Simulation summary

Mo Σ13(320) grain boundary by r2SCAN (our DFT code, on a learned potential's structure) -> specific resistance 0.7184 fΩ m²
Σ27(115) rhodium grain boundary with fluorine replacing the host atoms at both the spacious site and the crowded site by LDA (CP2K, unrelaxed, basis: double-ζ polarised) -> specific resistance 0.6702 fΩ m²
Σ3 coincidence site lattice (CSL) boundary on the (111) plane of Cu by r2SCAN (CP2K, on a learned potential's structure) -> specific resistance 0.02614 fΩ m²
Σ13(134) Mo grain boundary with S at interstitial site 1 and S substituted at the loose site by LDA (SIESTA, on a learned potential's structure, single-ζ) -> specific resistance 1.133 fΩ m²
Ru (10-11) GB with a vacancy at the compressed site by LDA (CP2K, on a learned potential's structure) -> specific resistance 0.5582 fΩ m²
Σ = 5 (310) grain boundary in pure rhodium by LDA (SIESTA, unrelaxed, basis: double-ζ polarised, transmission mesh ang: 130) -> specific resistance 0.5322 fΩ m²
copper Σ5(210) boundary with an interstitial sulfur impurity at site #3 by r2SCAN (our DFT code, on a learned potential's structure) -> specific resistance 0.8479 fΩ m²
Mo Σ3(111) with O_i at GB site 1 by r2SCAN (our DFT code, on a learned potential's structure, lead ang: 30) -> specific resistance 0.9009 fΩ m²
Cu Σ11(113) GB with O segregated to interstitial site 1 in a 3× supercell by LDA (CP2K, unrelaxed, basis: double-ζ polarised, mesh ang: 28, transmission mesh ang: 130) -> specific resistance 0.3508 fΩ m²
a (10-13) grain boundary in Ru with S in hole 1 by LDA (CP2K, unrelaxed, minimal basis) -> specific resistance 0.3228 fΩ m²
a Σ13(510) grain boundary in Ir, second form, with Cl in hole 1 and Cl for its roomy atom by LDA (SIESTA, on a learned potential's structure, single-ζ) -> specific resistance 0.7031 fΩ m²
a (10-13) grain boundary in Ru with C in hole 1 by r2SCAN (CP2K, on a learned potential's structure) -> specific resistance 0.3819 fΩ m²